Relaxed structures from a DFT study of interstitial O near the interface of SiO2 on Si(111)

They can include metastable forms and reference structures, such as a clean host or a free molecule. Learned potentials proposed many of the starting structures, and made any amorphous part.

A periodic cell (H12O171Si364, charge -2), relaxed in HSE06:
547
Lattice="11.5491 13.3358 0 -11.5491 13.3358 0 -0.2515 0.7446 30.4363" pbc="T T T"
Si -2.007 3.616 0.561
Si -2.006 16.953 0.571
Si -0.103 0.283 0.705
Si 0.021 6.902 0.735
Si 3.754 6.928 0.74
Si -5.954 10.335 0.694
Si -1.971 10.26 0.675
Si 1.848 10.278 0.732
Si 5.604 10.34 0.696
Si -3.952 13.544 0.654
Si 7.604 13.541 0.662
Si -0.111 13.615 0.702
Si 0.027 20.237 0.738
Si 3.753 20.27 0.74
Si -1.959 23.602 0.682
Si 1.849 23.615 0.74
Si 1.949 3.458 0.769
Si -7.775 13.732 0.803
Si 3.775 13.727 0.801
Si 1.953 16.788 0.757
Si -5.875 16.936 0.843
Si 5.673 16.934 0.837
Si -3.934 6.856 0.855
Si -3.931 20.19 0.863
Si -3.965 9.171 1.356
Si 7.592 9.173 1.354
Si -3.902 15.8 1.411
Si 7.648 15.799 1.406
Si -0.093 2.506 1.457
Si 1.892 5.726 1.493
Si -1.94 5.801 1.484
Si -0.062 9.139 1.491
Si -7.799 9.153 1.532
Si 3.753 9.152 1.519
Si -9.699 12.522 1.457
Si -5.881 12.523 1.514
Si -2.015 12.475 1.473
Si 1.848 12.521 1.451
Si 5.672 12.525 1.52
Si 9.543 12.479 1.481
Si -0.09 15.839 1.453
Si -1.936 19.139 1.492
Si 1.896 19.057 1.49
Si -0.058 22.474 1.501
Si -5.888 19.156 1.594
Si 5.66 19.155 1.586
Si -7.73 15.842 1.773
Si 3.82 15.839 1.767
Si -0.08 2.491 3.831
Si -1.965 5.796 3.837
Si -0.076 9.14 3.84
Si -3.938 9.158 3.756
Si 7.617 9.159 3.756
Si -9.703 12.497 3.826
Si -2.008 12.48 3.829
Si 1.845 12.497 3.82
Si 9.547 12.481 3.836
Si -3.905 15.805 3.796
Si -0.079 15.827 3.828
Si 7.645 15.804 3.792
Si -1.963 19.136 3.846
Si -0.074 22.476 3.849
Si 1.869 5.775 3.854
Si 3.773 9.149 3.865
Si -7.777 9.15 3.874
Si -5.862 12.496 3.866
Si 5.688 12.496 3.869
Si 1.871 19.11 3.853
Si -5.866 19.157 3.922
Si 5.683 19.158 3.916
Si -7.759 15.823 4.058
Si 3.79 15.823 4.054
Si -3.908 4.693 4.598
Si -2.017 8.036 4.587
Si 1.849 8.016 4.613
Si -5.838 8.058 4.639
Si 5.713 8.06 4.635
Si -7.788 11.381 4.643
Si -3.931 11.362 4.607
Si -0.076 11.373 4.607
Si 3.76 11.38 4.637
Si 7.622 11.363 4.608
Si -1.994 14.702 4.619
Si 9.555 14.703 4.621
Si -3.908 18.032 4.605
Si 1.85 21.35 4.62
Si -2.015 21.376 4.6
Si -0.073 24.708 4.616
Si -0.059 4.694 4.653
Si 3.776 4.722 4.734
Si -9.724 14.698 4.671
Si -5.806 14.7 4.681
Si 1.825 14.698 4.668
Si 5.744 14.701 4.68
Si -0.058 18.03 4.654
Si 3.779 18.057 4.73
Si -3.91 4.7 6.955
Si -0.062 4.699 7
Si -2.01 8.032 6.954
Si 1.851 8.026 6.964
Si -5.84 8.052 6.993
Si 5.713 8.053 6.99
Si -7.78 11.375 7.001
Si -3.923 11.36 6.968
Si -0.081 11.37 6.962
Si 3.766 11.375 6.995
Si 7.63 11.36 6.97
Si -9.715 14.693 7.024
Si -5.821 14.695 7.022
Si -1.998 14.702 6.978
Si 1.831 14.695 7.021
Si 5.726 14.695 7.02
Si 9.553 14.702 6.981
Si -3.91 18.04 6.963
Si -0.064 18.037 7.001
Si -2.005 21.373 6.97
Si 1.853 21.361 6.972
Si -0.077 24.706 6.972
Si 3.78 4.713 7.057
Si 3.782 18.051 7.053
Si 1.834 10.248 7.747
Si -0.091 0.244 7.793
Si -1.995 3.592 7.757
Si 1.852 3.585 7.798
Si -3.924 6.919 7.764
Si -0.077 6.931 7.752
Si 3.782 6.945 7.776
Si -1.997 10.249 7.751
Si -5.847 10.271 7.783
Si 5.702 10.271 7.774
Si -7.768 13.597 7.795
Si -3.906 13.574 7.779
Si -0.092 13.578 7.79
Si 3.778 13.597 7.788
Si 7.643 13.574 7.776
Si -5.823 16.929 7.767
Si -1.996 16.927 7.759
Si 1.854 16.926 7.79
Si 5.727 16.929 7.764
Si -3.922 20.261 7.774
Si -0.072 20.267 7.764
Si 3.782 20.278 7.786
Si -1.994 23.594 7.769
Si 1.839 23.584 7.756
Si -1.993 3.599 10.105
Si 1.861 3.587 10.143
Si -3.93 6.923 10.125
Si -0.068 6.933 10.108
Si 3.782 6.932 10.119
Si -1.999 10.248 10.109
Si 1.824 10.24 10.099
Si -5.845 10.269 10.14
Si 5.705 10.268 10.13
Si -3.916 13.572 10.127
Si -0.102 13.576 10.144
Si 7.633 13.575 10.125
Si 11.457 13.578 10.149
Si -5.813 16.927 10.108
Si -1.996 16.933 10.106
Si 1.856 16.933 10.131
Si 5.732 16.928 10.105
Si -3.922 20.263 10.138
Si -0.061 20.266 10.123
Si 3.776 20.265 10.131
Si -1.991 23.597 10.134
Si 1.832 23.576 10.109
Si -7.764 13.596 10.158
Si 3.775 13.598 10.151
Si -0.082 2.48 10.889
Si -1.988 5.827 10.885
Si 1.858 5.818 10.897
Si -3.916 9.146 10.906
Si -0.092 9.137 10.939
Si -7.782 9.154 10.889
Si 3.763 9.158 10.871
Si -2.021 12.45 10.943
Si -9.704 12.458 10.888
Si 1.837 12.455 10.88
Si 5.707 12.484 10.932
Si -7.736 15.843 10.904
Si -3.9 15.797 10.895
Si -0.077 15.819 10.876
Si 3.804 15.848 10.887
Si 7.651 15.799 10.884
Si -5.855 19.14 10.908
Si 5.691 19.136 10.909
Si -1.981 19.159 10.894
Si 1.86 19.15 10.93
Si -3.913 22.496 10.913
Si -0.083 22.474 10.949
Si -5.836 12.484 10.953
Si 9.532 12.474 10.96
Si -0.07 2.484 13.23
Si -1.973 5.84 13.232
Si 3.757 9.155 13.208
Si -9.706 12.441 13.232
Si 1.823 12.438 13.223
Si -3.874 15.797 13.241
Si -0.076 15.829 13.209
Si 7.665 15.798 13.23
Si 3.814 15.878 13.232
Si -1.955 19.155 13.24
Si 3.756 22.485 13.228
Si 1.869 5.819 13.252
Si -0.11 9.131 13.316
Si -3.915 9.172 13.26
Si -2.068 12.435 13.301
Si -5.815 12.48 13.319
Si 5.704 12.488 13.295
Si 9.509 12.484 13.331
Si -7.702 15.863 13.254
Si -5.855 19.125 13.263
Si 1.848 19.137 13.295
Si 5.675 19.126 13.267
Si -3.906 22.498 13.272
Si -0.097 22.463 13.326
Si -9.646 14.706 13.841
Si 1.885 14.702 13.822
Si -5.851 8.038 13.932
Si 5.692 8.044 13.923
Si -3.878 18.036 13.945
Si 7.658 18.033 13.924
Si -0.059 4.707 14.01
Si 1.859 8.036 14.035
Si -7.766 11.36 14.026
Si 3.764 11.36 14.014
Si -1.953 14.671 14.023
Si 5.72 14.741 14.014
Si -2.05 8.02 14.135
Si -0.126 11.367 14.062
Si -5.795 14.732 14.072
Si 9.58 14.724 14.105
Si -0.067 18.021 14.091
Si -2.032 21.342 14.128
Si 1.862 21.361 14.07
Si -0.11 24.708 14.061
Si -3.959 11.323 14.231
Si 7.591 11.354 14.169
Si -7.791 18.071 14.152
Si 3.758 18.062 14.185
Si -9.579 14.678 16.124
Si 1.946 14.696 16.102
Si -5.878 8.036 16.244
Si 5.684 8.057 16.234
Si 7.669 17.997 16.237
Si -3.859 18.014 16.252
Si -0.039 4.72 16.357
Si 1.861 8.056 16.388
Si -7.772 11.336 16.369
Si -0.219 11.334 16.421
Si 3.72 11.355 16.36
Si -1.811 14.716 16.354
Si -5.806 14.831 16.423
Si 5.729 14.755 16.357
Si -0.21 17.979 16.445
Si 1.849 21.371 16.43
Si -0.164 24.707 16.417
Si -2.092 7.984 16.537
Si 9.622 14.749 16.494
Si -2.062 21.288 16.52
Si 7.545 11.338 16.583
Si -4.04 11.534 16.613
Si -7.843 18.13 16.578
Si 3.719 18.06 16.629
Si -11.455 13.633 17.044
Si -7.691 13.586 17.029
Si 0.115 13.583 17.005
Si 3.81 13.599 17.004
Si 1.801 3.463 17.122
Si -4.111 6.799 17.129
Si 1.739 10.284 17.071
Si 7.627 13.646 17.147
Si 1.729 16.806 17.125
Si 5.77 16.991 17.14
Si -5.831 17.093 17.101
Si -4.1 20.155 17.122
Si 1.789 23.628 17.078
Si -1.95 3.688 17.215
Si -0.058 6.942 17.151
Si -5.908 10.161 17.226
Si 5.549 10.167 17.244
Si -0.058 20.221 17.18
Si 3.832 7.087 17.268
Si -2.194 10.225 17.273
Si 3.839 20.384 17.285
Si -2.058 23.51 17.279
Si -3.793 14.417 17.535
Si -2.19 16.809 17.474
O -3.339 15.835 18.301
H -7.807 13.603 18.504
H 3.755 13.633 18.483
O -11 13.811 18.632
O 0.541 13.777 18.601
O 1.524 3.013 18.708
O -4.646 6.474 18.686
O 1.666 10.307 18.709
O 1.534 16.31 18.71
O 6.131 17.222 18.747
O -5.609 17.394 18.717
O -4.635 19.906 18.688
O 1.662 23.703 18.712
O 7.452 13.852 18.776
O -1.824 3.924 18.855
O 4.137 7.461 18.875
O -6.234 9.835 18.85
O 5.265 9.856 18.864
O -2.135 10.022 18.935
O -4.235 13.539 18.852
O -1.586 17.503 18.891
O 4.145 20.785 18.887
O -2.02 23.318 18.931
Si 0.18 6.838 19.478
Si -10.34 14.988 19.526
Si 1.18 14.953 19.508
Si 0.146 20.208 19.525
Si 6.558 18.52 19.625
Si -5.013 18.6 19.605
Si -6.972 8.739 19.808
Si 4.562 8.731 19.825
H 1.224 5.858 19.856
H 1.181 19.215 19.899
O -1.272 6.277 20.038
O 0.626 8.296 20.099
Si 1.645 9.569 20.132
O 7.991 11.694 20.136
O 0.647 21.671 20.091
Si 1.658 22.939 20.123
Si -2.027 4.838 20.187
Si -3.551 13.218 20.248
Si 8.04 13.3 20.153
Si -2.012 18.271 20.237
O -1.291 19.746 20.199
O -2.03 13.741 20.323
O 2.513 14.409 20.253
O -8.995 14.46 20.251
O -3.619 4.929 20.439
Si -2.651 10.336 20.426
O -3.603 11.626 20.43
O 9.547 13.816 20.351
O -3.626 18.289 20.373
Si -2.629 23.73 20.364
O 3.172 9.196 20.505
O 3.19 22.576 20.476
O 0.148 1.917 20.713
O 0.104 15.219 20.682
O 5.317 18.707 20.667
O -6.22 18.817 20.685
O -6.002 8.477 21.111
O 5.559 8.498 21.111
O -3.521 9.157 21.111
O -3.535 22.593 21.057
O 1.183 10.663 21.221
O 1.171 24.014 21.223
O -1.405 10.59 21.403
O 7.194 13.852 21.379
Si -0.933 14.209 21.397
Si 10.661 14.241 21.427
O -1.451 24.051 21.398
O -1.435 4.159 21.512
O -4.309 13.906 21.469
O 4.744 14.717 21.535
O -6.78 14.742 21.564
O -1.495 17.562 21.586
Si -8.377 14.819 21.687
Si 3.145 14.79 21.674
O -0.184 12.876 21.921
O -0.141 26.243 21.933
Si 6.735 9.15 22.037
Si -0.085 11.267 21.995
Si -0.085 24.631 21.998
Si -4.834 9.117 22.052
O -8.831 16.311 22.133
O 2.701 16.288 22.112
Si 5.188 18.834 22.271
Si -6.326 18.874 22.286
Si -5.527 14.223 22.424
Si 6.016 14.214 22.374
O 1.44 6.842 22.589
O -5.253 10.57 22.63
O 6.312 10.598 22.623
O -1.546 15.108 22.608
O 1.413 20.2 22.573
O -4.91 6.057 22.689
O 10.054 15.121 22.652
O -4.863 19.404 22.7
O 3.989 6.469 22.813
O -8.91 13.793 22.833
O 2.634 13.773 22.837
O 3.949 19.771 22.766
Si -1.113 3.358 22.857
H 0.648 7.246 22.939
Si -1.15 16.671 22.861
H 0.595 20.547 22.924
O -6.412 17.447 23.046
O 5.103 17.43 23.072
O 0.425 3.492 23.234
O 0.4 16.757 23.213
O -5.982 12.938 23.259
O 5.591 12.961 23.266
O 6.567 15.327 23.39
O -4.404 21.724 23.433
Si 1.987 3.409 23.514
O -4.471 8.369 23.468
O 0.046 10.84 23.538
O -5.02 15.309 23.489
Si 1.961 16.722 23.489
O 0.021 24.174 23.534
Si 2.584 6.355 23.625
Si 2.55 19.681 23.597
Si -5.515 11.543 23.877
Si 6.044 11.559 23.881
Si -4.535 6.86 24.02
O 2.413 18.145 24.038
Si -4.478 20.22 24.015
O -1.867 4 24.119
O 2.469 4.818 24.072
Si 5.972 16.603 24.146
Si -5.587 16.637 24.166
O -1.863 17.273 24.173
Si 2.26 14.048 24.392
Si -9.287 14.051 24.391
O -3.137 6.303 24.646
O -9.229 15.639 24.646
O 2.327 15.638 24.634
O -3.089 19.641 24.645
O -10.798 13.594 24.67
O 0.747 13.598 24.674
O -6.733 11.052 24.814
O 4.822 11.067 24.808
O -4.342 17.402 24.824
O 7.213 17.37 24.81
O -4.23 11.753 24.86
O 7.332 11.751 24.863
H -1.699 13.109 24.888
H 9.854 13.114 24.899
O 2.374 7.149 25.032
Si 0.725 10.584 24.96
O 2.305 10.879 24.979
O 2.367 20.467 25.015
Si 0.719 23.915 24.95
O 2.296 24.219 24.957
Si -2.915 4.737 25.064
Si -2.903 18.07 25.078
O 5.79 19.924 25.068
O -5.707 19.971 25.065
O 0.583 9.024 25.303
O -8.246 13.257 25.338
O 3.301 13.261 25.344
O 0.585 22.355 25.291
O 5.006 16.196 25.375
O -6.586 16.294 25.387
Si -8.007 11.674 25.58
Si 3.549 11.681 25.587
Si -0.442 13.063 25.63
Si -0.433 26.397 25.633
O -0.002 11.547 26.036
O -0.001 24.877 26.032
Si 1.465 7.939 26.103
Si 1.467 21.266 26.088
Si -4.025 11.981 26.45
Si 7.535 11.967 26.456
O -2.464 4.625 26.615
O -2.469 17.974 26.636
Si -5.796 19.638 26.648
Si 5.727 19.595 26.652
O -4.045 13.546 26.846
O -2.625 11.304 26.905
O 8.935 11.293 26.912
O 7.51 13.53 26.854
Si 5.085 16.586 26.938
O 0.334 7.134 26.964
O -0.578 13.96 26.955
O 10.992 13.955 26.962
Si -6.462 16.644 26.954
O 0.338 20.471 26.962
O 5.795 18.037 27.057
O -5.733 18.086 27.079
O -4.519 7.025 27.173
O 2.453 8.59 27.21
O -7.795 11.467 27.176
O 3.771 11.48 27.181
O -4.505 20.417 27.178
O 2.464 21.916 27.188
O 4.372 6.834 27.256
O 6.366 11.238 27.265
O -5.195 11.265 27.272
O 4.362 20.133 27.289
O 3.635 16.651 27.617
O -5.625 15.491 27.7
O 5.918 15.457 27.723
O -7.902 16.702 27.655
O -0.615 3.141 27.802
O -0.931 9.374 27.796
O -3.055 15.733 27.835
O 8.487 15.73 27.821
O -0.614 16.48 27.811
O -0.914 22.714 27.803
Si -2.128 3.693 27.895
O -9.965 15.132 27.928
O 1.57 15.109 27.938
Si -2.127 17.035 27.907
Si -0.012 1.659 28.05
Si 3.752 8.091 28.032
O -6.674 9.237 28.014
Si -6.546 10.843 28.001
Si 5.013 10.851 28.012
Si -4.257 14.693 27.961
Si 7.299 14.677 27.969
Si 3.755 21.421 28.025
O -2.086 7.051 28.094
Si -0.65 7.79 28.078
O 4.863 9.251 28.055
Si -2.25 10.274 28.09
Si -0.027 14.989 28.051
O -2.075 20.396 28.105
Si -0.637 21.128 28.082
Si -2.226 23.618 28.109
O -3.487 9.236 28.247
Si -3.581 7.628 28.3
Si -3.566 20.978 28.323
O -3.462 22.587 28.307
Si -8.856 15.988 28.727
Si 2.689 15.967 28.717
O -2.321 4.415 29.337
O -2.318 17.758 29.348
O -0.432 1.084 29.497
O 0 7.619 29.538
O 3.386 7.666 29.534
O -2.087 11.095 29.466
O -6.494 11.344 29.525
O 5.08 11.375 29.527
O -4.273 14.081 29.452
O 7.304 14.069 29.461
O -0.454 14.411 29.496
O 0.013 20.955 29.542
O 3.382 21.037 29.535
O -2.051 24.455 29.474
O 1.973 3.816 29.613
O -8.041 14.921 29.642
O 3.51 14.909 29.638
O 1.988 17.145 29.601
O -4.263 7.228 29.689
H 1.612 10.988 29.677
O -4.258 20.552 29.699
H 1.613 24.322 29.685
H -6.287 17.697 29.8
H 5.263 17.692 29.794
